NaInW2O8 (P2) was studied in PET-OMAD-S+D3(BJ) (machine-learned potential) (remark: without LO-TO splitting), where its top optical phonon equals 904 cm-1.
Nb2W3C2N3 (Pm) was studied in PET-OMat-S (machine-learned potential), where its shear modulus (Hill average) equals 233.0 GPa, its Young's modulus (Hill average) equals 573.3 GPa, its Poisson's ratio (Hill average) equals 0.230, its longitudinal speed of sound in a polycrystal equals 7.318 km/s, its transverse speed of sound in a polycrystal equals 4.333 km/s and its elastic Debye temperature equals 647.5 K.
Mg2GeZnO4 (R3m) was studied in GGA-PBE, where its lattice constant a equals 3.092 Å, its lattice constant c equals 31.07 Å, its density equals 4.852 g/cm³ and its mean distance to the nearest neighbour equals 2.172 Å.
Pd3Co3Sn2 (R-3m) was studied in GGA-PBE, where its net moment equals 0.55 μB/atom.
CdSiBi2 (P-4m2) was studied in GGA-PBE, where its bulk modulus equals 25 GPa.
marcasite-type FeSe2 (Pnnm) was studied in PET-OMAD-S (machine-learned potential), where its shear modulus (Hill average) equals 90.52 GPa, its Young's modulus (Hill average) equals 219.3 GPa, its Poisson's ratio (Hill average) equals 0.211, its longitudinal speed of sound in a polycrystal equals 5.763 km/s, its transverse speed of sound in a polycrystal equals 3.486 km/s and its elastic Debye temperature equals 456.4 K. Experimentally, it has a Debye temperature of 366 K (calorimetric, near 0 K, from T^3 law).
ordered Hf0.25Zr0.25Ti0.5O2 (P422) was studied in MACE-MPA-0 (machine-learned potential), where its volume equals 10.8 Å³/atom.
Within GGA-PBEsol, Mn2Fe2CoNi3 (P4mm) (-1.5% isotropic strain within the (001) plane) is found to have a calculated band gap of 0.00 eV.
Within PBE+D3(BJ), CaSi2 (P6/mmm) (in the BaSi2 lattice) is found to have a density of states within about 0.2 eV of the Fermi level of 0.565 states/eV per atom, a mean Fermi velocity of 7.209 10⁵ m/s, an elastic constant C11 of 20.09 GPa, an elastic constant C12 of 78.36 GPa, an elastic constant C13 of 4.89 GPa and an elastic constant C33 of 22.78 GPa.
Within LDA, HfSi2 (P6/mmm) is found to have a density of states within about 0.2 eV of the Fermi level of 0.513 states/eV per atom and a mean Fermi velocity of 7.793 10⁵ m/s.
Within r²SCAN, NbSiC2 (P63mc) is found to have a bulk modulus of 201 GPa.
Within GLLB-SC, a nanosheet of ordered BiSbS1.5TeSe0.5 is found to have a calculated smallest direct gap of 1.602 eV.
ordered Mg0.25Zn0.75O (P3m1) (+1.6% equibiaxial strain in (0001), other strain components zero) was studied in WC, where its mean electron mass equals 0.19 m_e.
Within SevenNet-l3i5 (machine-learned potential), spinel MnNi2O4 (remark: not the ground state) is found to have a shear modulus (Hill average) of 43.23 GPa, a Young's modulus (Hill average) of 118.3 GPa, an elastic constant C11 of 194.0 GPa, an elastic constant C12 of 127.2 GPa, an elastic constant C44 of 51.38 GPa and a Poisson's ratio (Hill average) of 0.368.
Ag2AuCl3 (P-3m1) was studied in r2SCAN+SOC (remark: doubtful: it includes the strain energy of another functional's geometry), where its energy of formation equals -0.36 eV/atom.
ordered Ta0.25Nb0.75C (Cmmm) was studied in PET-MAD-S 1.6 (machine-learned potential) (remark: without LO-TO splitting), where its top optical phonon equals 585 cm-1.